DFT results

TiSiC2 (#186)
functional: SCAN
electron effective mass: 0.38 mₑ

K2CdSnBr6 (#146)
functional: HSE06
electron effective mass: 0.38 mₑ

cyclohexasulfur (elemental sulfur)
functional: HSE06+D3
electron effective mass: 1.30 mₑ

TiSn3S7Se (#160), -2% uniaxial strain along [0001]
functional: LAK
electron effective mass: 0.60 mₑ